Simulation summary

Task: estimate the Boltzmann equation in r2SCAN result for SnPb2O6 in C2/m (temperature: 300).
Answer: mean lattice thermal conductivity at 300 K by the Boltzmann equation in r2SCAN 13.04 W/(m K), lattice thermal conductivity in r2SCAN at 300 K in the worst direction 7.02 W/(m K), ratio of the lattice thermal conductivity in r2SCAN at 300 K in the best direction to that in the worst 3.2, mean width of the phonons, as a share of their frequency, in r2SCAN at 300 K 1.4 % and share of the lattice thermal conductivity that is tunnelling between modes at 300 K by the Boltzmann equation in r2SCAN 1.67 %

Q: What does r2SCAN+U give for CaCoTi2O6 in P42/nmc?
A: The calculated least direct gap is 2.27 eV.

Task: estimate the r2SCAN result for the (011) surface of RuAsP in Pmn21 (remark: may be polar).
Answer: surface energy 1.75 J/m²

Task: estimate the r2SCAN result for Ta5Bi3K8O24 in Pm-3m.
Answer: magnetic moment 0.00 μB per atom

Task: estimate the r2SCAN result for the (100) Hf2CN surface in Fd-3m.
Answer: work function 2.68 eV

Task: estimate the r2SCAN result for Rb2AuPO4 in Cc.
Answer: density 4.65 g/cm³ and cohesive energy 4.36 eV/atom

Task: estimate the r2SCANh result for W4Zn4Li2SiO16F6 in C2/m.
Answer: magnetic moment 0.00 μB per atom

Q: What does Meep, on r2SCAN+rVV10 with the gap of HSE06 give for Sr3SnTe4 in Pm-3m?
A: The wire-grid extinction ratio at 248 nm is 34.1 dB and the wire-grid transmittance at 248 nm is 44 %.